First-principles data

Formula	Symmetry	Functional	Result
AgZnInSe<sub>3</sub>	Cm	the study of doping limits (r2SCAN, against HSE06's band edges)	n-type pinning energy below the CBM -0.15 eV; p-type pinning level E<sub>pin</sub> − E<sub>VBM</sub> 0.05 eV; larger of the n-type and p-type doping limits 0.05 eV
Cs2KSb2Cl9	P-3m1	r2SCAN+rVV10	magnetization M 0.00 μB/atom